DFT results

HSE06 predicts that Na₂HfSeO₆ in #148 (with the lattice vectors of Na₂HfTeO₆) has a mean NN distance of 1.997 Å and an average Se-site bond length (6 nearest neighbors) of 1.811 Å.
PBEsol predicts that BaAgO2 in C2/m (on the lattice of SrAgO2) has a mean NN distance of 2.127 Å and an average Ba-site bond length (6 nearest neighbors) of 2.547 Å.
r²SCAN gives SrCaO4 in C2 (+3% biaxial strain in the (001) plane, other dimensions held) a mean NN distance of 1.838 Å, a shortest bond length from Sr to its first coordination sphere of 2.564 Å and a distance from strontium to the furthest atom in its first coordination sphere of 2.592 Å.
r²SCAN predicts that TiO₂ (titanium oxide) in #14 (with the lattice vectors of HfO₂) has a mean NN distance of 1.849 Å and an average Ti-site bond length (7 nearest neighbors) of 2.187 Å.
r²SCAN predicts that CuSnAsSe in #160 (with the lattice vectors of CuGeAsSe) has a mean NN distance of 2.367 Å and an average Sn-site bond length (4 nearest neighbors) of 2.546 Å.
r²SCAN predicts that Ta in Im-3m (+4.5% shear strain between [110] and [001]) has a mean NN distance of 2.802 Å, a shortest bond length from Ta to its first coordination sphere of 2.802 Å and a distance from tantalum to the furthest atom in its first coordination sphere of 2.923 Å.
r²SCAN gives CuBiS₂ (copper bismuth sulfide) in #62 (-2.4% strain along [001], no Poisson relaxation) a mean NN distance of 2.357 Å, a shortest bond length from Bi to its first coordination sphere of 2.566 Å and a distance from bismuth to the furthest atom in its first coordination sphere of 2.670 Å.
r2SCAN+D3(BJ) predicts that GeInSbSe in P3m1 (on the lattice of GeGaSbSe) has a mean NN distance of 2.596 Å and an average In-site bond length (4 nearest neighbors) of 2.609 Å.